DFT results

HISS run on an O vacancy with added NH near the interface of amorphous Al2O3 on β-Ga2O3(-201), 1.1 Å into the amorphous Al2O3 from interface 1 (remark: one site in one model; a metastable level in HSE06; the glass itself may hold the carrier; the passivant doesn't stay bonded at the defect; includes a wider rearrangement of the stack; the same calculation in HSE06 missed its lab check) finished: (+4/+3) trap energy level above the β-Ga₂O₃ valence band (ET − EV) = 0.74 eV
r2SCAN meta-GGA run on N on O's site with added H near the interface of amorphous SiO2 on β-Ga2O3(-201), 3.1 Å into the β-Ga2O3 from interface 1 (remark: one site in one model; the passivant doesn't stay bonded at the defect; the same calculation in HSE06 missed its lab check) finished: (+2/0) trap energy level above the β-Ga₂O₃ valence band (ET − EV) = 0.19 eV